cadmium(II) chloride [R-3m, no. 166], (0001) plane strained biaxially by +3%
functional: LDA
energy relative to the unstrained structure: 8.972 meV/atom
average in-plane stress (σxx + σyy)/2 (tensile > 0): 2.054 GPa

CsMnI3 [P63/mmc], -3.6% biaxial strain in the (0001) plane
functional: CHGNet 0.3.0 (machine-learned potential)
energy relative to the unstrained structure: 6.546 meV/atom
average in-plane stress (σxx + σyy)/2 (tensile > 0): -0.780 GPa

L12 Ni3Mn [Pm-3m, no. 221], (111) plane strained biaxially by -1%
functional: MEAM (force field)
energy relative to the unstrained structure: 2.408 meV/atom
average in-plane stress (σxx + σyy)/2 (tensile > 0): -3.503 GPa

MgVAsO6 [Cm], +1.5% uniaxial strain along [001]
functional: PBEsol
energy relative to the unstrained structure: 0.615 meV/atom
uniaxial stress (+ tensile, − compressive): 1.322 GPa

MgZnO2 [R-3m, no. 166], (0001) plane strained biaxially by -4.5%
functional: rigid-ion Morse (force field)
energy relative to the unstrained structure: 48.89 meV/atom
average in-plane stress (σxx + σyy)/2 (tensile > 0): -20.23 GPa

B4 magnesia, uniaxial strain ε = +2.4% along [0001]
functional: PBEsol
energy relative to the unstrained structure: 1.216 meV/atom
uniaxial stress (+ tensile, − compressive): 1.638 GPa

Ge4TeSe3 [R3m, no. 160], uniaxial strain ε = +3.6% along [0001]
functional: PET-MAD-S 1.6 (machine-learned potential)
remark: doubtful: it relaxed to a cell whose proportions differ from the given one's by over 8%
energy relative to the unstrained structure: 0.947 meV/atom
uniaxial stress (+ tensile, − compressive): 0.275 GPa

Ni3Ag3Al2 [Pmm2, no. 25], (001) plane strained biaxially by -1%
functional: EAM (force field)
energy relative to the unstrained structure: 1.356 meV/atom
average in-plane stress (σxx + σyy)/2 (tensile > 0): -1.442 GPa

CeB6 [Pm-3m], +1% uniaxial strain along [111], other dimensions held
functional: SevenNet-l3i5 (machine-learned potential)
energy relative to the unstrained structure: 0.773 meV/atom
uniaxial stress (+ tensile, − compressive): 2.465 GPa

ScGe2SbSe5, 2D sheet, biaxially strained in plane by +3%
functional: PBEsol
energy relative to the unstrained structure: 13.24 meV/atom
average in-plane stress (tensile positive): 4.606 N/m

vacancy-ordered double perovskite cesium hexaiodostannate, biaxially strained by +1% in the (110) plane, cell otherwise fixed
functional: PBE
energy relative to the unstrained structure: 0.473 meV/atom
average in-plane stress (σxx + σyy)/2 (tensile > 0): 0.152 GPa

antimony sulfide [C2/m, no. 12], uniaxial strain ε = -4.5% along [100]
functional: PBE+D3(BJ)
energy relative to the unstrained structure: 5.768 meV/atom
uniaxial stress (+ tensile, − compressive): -1.633 GPa

As3Sb [Pm], -1.6% uniaxial strain along [001]
functional: PBEsol
energy relative to the unstrained structure: 2.473 meV/atom
uniaxial stress (+ tensile, − compressive): -2.231 GPa

Pb3Si5 [Amm2, no. 38], applied [001]–[010] shear of +2.4%
functional: PET-OMAD-S (machine-learned potential)
energy relative to the unstrained structure: 0.928 meV/atom
tangential stress: 0.534 GPa

LiAg3Rh2O6 [C2/m, no. 12], +4.5% uniaxial deformation along [001], cell otherwise fixed
functional: MACE-MPA-0 (machine-learned potential)
energy relative to the unstrained structure: 18.41 meV/atom
uniaxial stress (+ tensile, − compressive): 9.992 GPa

delafossite copper indium oxide [R-3m, no. 166], (11-20) plane strained biaxially by +0.75%
functional: PBE
energy relative to the unstrained structure: 1.251 meV/atom
average in-plane stress (σxx + σyy)/2 (tensile > 0): 1.814 GPa